{"formula": "Ba7Ge6", "sg": "Pnma", "case": "(121) surface, terminated by a half-occupied layer of Ba4Ge4 over Ba3Ge", "xc": "r2SCAN", "surface energy [J/m²]": 0.6}
{"formula": "La3Ga4Al2", "sg": "C2/m", "case": "(001) surface, terminated by Ga over La", "xc": "r2SCAN", "surface energy [J/m²]": 1.0}
{"formula": "omeiite (OsAs2)", "sg": "Pnnm", "case": "(010) surface, ending in As over Os", "xc": "r2SCAN", "surface energy [J/m²]": 1.6}
{"formula": "Bi2IrO6", "sg": "Pc", "case": "(010) surface, terminated by O over O and O", "xc": "r2SCAN", "surface energy [J/m²]": 0.8}
{"formula": "Ca5Ga2N4", "sg": "Cmce", "case": "(001) surface, terminated by Ga over Ca", "xc": "r2SCAN", "surface energy [J/m²]": 1.0}
{"formula": "CeBS3 (cerium(III) thioborate)", "sg": "Pna21", "case": "(110) surface, terminated by B over 2 S", "xc": "r2SCAN", "surface energy [J/m²]": 0.5}
{"formula": "Zr5AgSb3", "sg": "P63/mcm", "case": "(0001) surface, ending in half a plane of Zr2Ag over Zr3Sb3", "xc": "r2SCAN", "surface energy [J/m²]": 1.4}
{"formula": "Ba5LaO6", "sg": "C2/m", "case": "(131) surface, terminated by O over Ba5LaO4", "xc": "r2SCAN", "surface energy [J/m²]": 0.4}
{"formula": "BaSr2AlO4F", "sg": "I4/mcm", "case": "(101) surface, terminated by a half-occupied layer of O2F over Sr, O, BaAl, O, Sr, O2F and Sr", "xc": "r2SCAN", "surface energy [J/m²]": 1.0}
{"formula": "SrGa2Te4", "sg": "Cccm", "case": "(011) surface, terminated by 2 Te over SrGa2", "xc": "r2SCAN+rVV10", "surface energy [J/m²]": 0.3}
{"formula": "Sc3NiAl3Ge2", "sg": "P-62m", "case": "(10-10) surface, ending in Sc over Ge", "xc": "r2SCAN", "surface energy [J/m²]": 1.2}
{"formula": "Cs2KFeF6 double perovskite", "case": "(111) surface, terminated by a half-occupied layer of K over Cs", "xc": "r2SCAN+U", "surface energy [J/m²]": 0.4}
{"formula": "Sc3AlO6", "sg": "R-3", "case": "(11-20) surface, terminated by a half-occupied layer of Sc over O", "xc": "r2SCAN", "surface energy [J/m²]": 2.1}
{"formula": "IrO2", "sg": "P42/mnm", "case": "(100) surface, ending in O over Ir", "xc": "r2SCAN", "surface energy [J/m²]": 2.4}
{"formula": "monoclinic hafnium(IV) oxide", "sg": "P21/c", "case": "(11-1) surface, terminated by O over O and O", "xc": "r2SCAN", "surface energy [J/m²]": 1.3}
{"formula": "Zn2MoO4(TeO3)", "sg": "P21", "case": "(101) surface, terminated by O over OTe, MoO, 2 O, ZnO2 and Zn", "xc": "r2SCAN", "surface energy [J/m²]": 0.5}
{"formula": "Sr5Co2N4", "sg": "P4/ncc", "case": "(110) surface, ending in half a plane of Sr over CoN2", "xc": "r2SCAN", "surface energy [J/m²]": 0.8}
{"formula": "hexagonal BaTiO3", "sg": "P63/mmc", "case": "(10-10) surface, ending in half a plane of Ba2Ti2 over O", "xc": "r2SCAN", "surface energy [J/m²]": 1.4}
{"formula": "A15 trimolybdenum silicide", "case": "(110) surface, terminated by a half-occupied layer of Si over Mo", "xc": "r2SCAN", "surface energy [J/m²]": 2.8}
{"formula": "Cs3Y2Br9", "sg": "R-3c", "case": "(01-12) surface, ending in Br over Cs", "xc": "r2SCAN+rVV10", "surface energy [J/m²]": 0.2}
{"formula": "YbPdGa", "sg": "Pnma", "case": "(100) surface, terminated by Yb over Ga", "xc": "r2SCAN", "surface energy [J/m²]": 1.2}
{"formula": "Sc6CoSb2", "sg": "P-62m", "case": "(10-10) surface, ending in Sc over Sb", "xc": "r2SCAN", "surface energy [J/m²]": 1.1}
{"formula": "SrY2RhO6", "sg": "P21/c", "case": "(11-1) surface, terminated by O over Y2O and O", "xc": "r2SCAN", "surface energy [J/m²]": 1.0}
{"formula": "La3AlCrS7", "sg": "P21", "case": "(001) surface, terminated by S over S and La", "xc": "r2SCAN", "surface energy [J/m²]": 0.8}
{"formula": "Ba3Lu4O9", "sg": "R32", "case": "(0001) surface, terminated by Lu over 3 O", "xc": "r2SCAN", "surface energy [J/m²]": 1.5}
{"formula": "Sc2Zr2O7", "sg": "C2/m", "case": "(111) surface, terminated by O over O and Sc", "xc": "r2SCAN", "surface energy [J/m²]": 0.9}
{"formula": "BaPt4Si4", "sg": "I4/m", "case": "(310) surface, terminated by Si over Pt", "xc": "r2SCAN", "surface energy [J/m²]": 1.1}
{"formula": "ThSi2-type YSi2", "sg": "I41/amd", "case": "(103) surface, ending in Si over YSi", "xc": "r2SCAN", "surface energy [J/m²]": 0.7}
{"formula": "YNiAl3", "sg": "Pnma", "case": "(001) surface, terminated by Y over Al", "xc": "r2SCAN", "surface energy [J/m²]": 1.8}
{"formula": "BaAg2Te2", "sg": "Pnma", "case": "(100) surface, ending in Ba over Te", "xc": "r2SCAN+rVV10", "surface energy [J/m²]": 0.7}
{"formula": "hexagonal cadmium monosulfide", "case": "(10-10) surface, terminated by CdS over CdS", "xc": "r2SCAN+rVV10", "surface energy [J/m²]": 0.5}
{"formula": "Mg5Ga2 (pentamagnesium digallide)", "sg": "Ibam", "case": "(010) surface, terminated by a half-occupied layer of Mg over Mg and Ga", "xc": "r2SCAN", "surface energy [J/m²]": 0.9}